First-principles data

Crystal	Space group	Case	lab value	Functional	Remark	Result
AlGaIn₅N₇	R3m	-1.5% [0001] uniaxial strain	-	HSE03	-	theoretical lowest direct bandgap 1.591 eV
Ga₄CaO₇	C2/c	+1.5% shear, axes [100] and [010]	-	HSE06	doubtful: the cell may not be fully relaxed	theoretical lowest direct bandgap 4.441 eV
SrCa2Ga4O9	R32	-	-	GW (G0W0 from PBE)	-	theoretical lowest direct bandgap 4.174 eV
Ga₅As₂Sb₃	I4̄m2	-	-	evGW0@r2SCAN	-	theoretical lowest direct bandgap 0.978 eV
Ga₂Sc₃In₂N₇	I4mm	constrained to the Y₂Sc₃Ga₂N₇ lattice	-	MS0	-	theoretical lowest direct bandgap 0.495 eV
Hg₂Sn₄S₃Te₃	Pm	at p = 3 GPa	-	HSEsol	-	theoretical lowest direct bandgap 0.915 eV
GaCuClBr₃	P1	-	-	HSE06	-	theoretical lowest direct bandgap 3.498 eV
GaAlAu₂O₄	R3̄m	-	-	PBEsol	-	theoretical lowest direct bandgap 1.676 eV
La₂RbCsO₄	P6̄m2	uniaxially strained by -3% along [11̄00], zero transverse strain	-	HSE06	-	theoretical lowest direct bandgap 4.409 eV; optical transition energy (median) 10.74 eV; ΔE vs. the undeformed cell 9.991 meV per atom; uniaxial stress (+ tensile, − compressive) -5.072 GPa
CdTl₂MgF₆	P4/mmm	at p = 3 GPa	-	RS-DDH	-	theoretical lowest direct bandgap 6.174 eV
TiCs₂F₂I₄	C2/m	-	-	HSEsol	-	theoretical lowest direct bandgap 1.868 eV; optical transition energy (median) 7.630 eV
C₄₆H₂₆Br₆N₈O₁₂	P1̄	at p = 3 GPa	-	LDA	-	theoretical lowest direct bandgap 1.180 eV
C₄H₇I₂NS₂	Cc	+1.6% [010] uniaxial strain	-	HSE06	-	theoretical lowest direct bandgap 3.250 eV
antiperovskite SnCa₃O	Pm3̄m	-	-	SCAN	doubtful: the gap is so narrow that the bands may be crossed or inverted	theoretical lowest direct bandgap 0.109 eV
Zr₃HfS₃Se₅	Cm	at p = 4 GPa	-	HSE06+D3(BJ)	-	theoretical lowest direct bandgap 0.851 eV
Pt₂TiS₂Se₄	Cm	constrained to the ZrPt₂S₂Se₄ lattice	-	M06-SX	-	theoretical lowest direct bandgap 1.532 eV
Ga₂HgSSe₃	P1	-	-	HSE06	-	theoretical lowest direct bandgap 2.025 eV; directionally averaged hole effective mass (harmonic mean) 0.359 m_0
hexagonal strontium nickelate	P6₃/mmc	-1.5% [11̄00] uniaxial strain	-	PBEsol	-	theoretical lowest direct bandgap 1.239 eV
C₂₇H₂₀OSe₂	P1̄	-	-	HSE06+D3	-	theoretical lowest direct bandgap 2.515 eV; directionally averaged hole effective mass (harmonic mean) 4.793 m_0
WZ gallium(III) arsenide	-	-	GaAs (sphalerite, F-43m): band gap = 1.43 eV (at Γ)	HSE06	-	theoretical lowest direct bandgap 1.341 eV; optical transition energy (median) 4.736 eV
CuScF4	P-43m	at 4 GPa	-	rSCAN	-	theoretical lowest direct bandgap 1.678 eV
La₂Te₂S	R3̄m	-	-	optB88-vdW	-	theoretical lowest direct bandgap 1.264 eV
Cu₃TlSe₂	C2/m	-	-	optB88-vdW	-	theoretical lowest direct bandgap 0.274 eV
ZrCdSi₂O₇	C2	-4.5% [100] uniaxial strain	-	TPSS	-	theoretical lowest direct bandgap 4.071 eV